DFT results

With revPBE, we obtain for rhombohedral AlGa4P5 [R3m] (remark: doubtful: it includes the strain energy of another functional's geometry) an E_f of -0.43 eV atom⁻¹. Calculations on orthorhombic AgAu2Pt2Pd [Amm2] with DFT-PBEsol yield an E_f of 0.00 eV atom⁻¹. Calculations on D011 nickel trialuminide with MACE-MPA-0 (machine-learned potential) yield an E_f of -0.41 eV atom⁻¹. When NiAl3 (Pnma) is measured, the formation enthalpy is -150.7 kJ/mol (ε). With DFT-PBEsol, we obtain for cubic Ti4FeMnO8 [F-43m] an E_f of -2.50 eV atom⁻¹. With MACE-MPA-0 (machine-learned potential), we obtain for monoclinic Ta3ZrC4 [P2_1/m] an E_f of -0.74 eV atom⁻¹. With PET-OMAD-S (machine-learned potential), we obtain for diyttrium carbide electride an E_f of -0.33 eV atom⁻¹. Calculations on a sheet of monoclinic Ga3In3Se2Te4 [Cm] (layer count 1) with PBE+D3(BJ) yield an E_f of -0.26 eV atom⁻¹. Calculations on orthorhombic NbTa [Cmmm] with DFT-PBEsol yield an E_f of 0.00 eV atom⁻¹. Calculations on cubic Au3Co [Pm-3m] with PET-OMat-S (machine-learned potential) (remark: not the ground state) yield an E_f of 0.21 eV atom⁻¹. Calculations on orthorhombic Y4S5O [P2_12_12] with DFT (LDA) (remark: doubtful: it includes the strain energy of another functional's geometry) yield an E_f of -2.45 eV atom⁻¹. Calculations on monoclinic GeSi2N4 [P2_1/m] with LAK (remark: doubtful: it includes the strain energy of another functional's geometry) yield an E_f of -0.89 eV atom⁻¹. With DFT-PBEsol, we obtain for hexagonal In2SrAs2 [P6_3/mmc] (remark: doubtful: it includes the strain energy of another functional's geometry) an E_f of -0.56 eV atom⁻¹.